Within PBEsol at r²SCAN's lattice, the Si_Hf-C_O complex in monoclinic hafnium oxide in P21/c, No. 14 (net charge -2, oxygen site of coordination number 4, defect symmetry C1) is found to have a mean Si–O distance (defect Si to 2 O neighbours) of 1.696 Å and a d(C–Si) at the defect of 1.843 Å.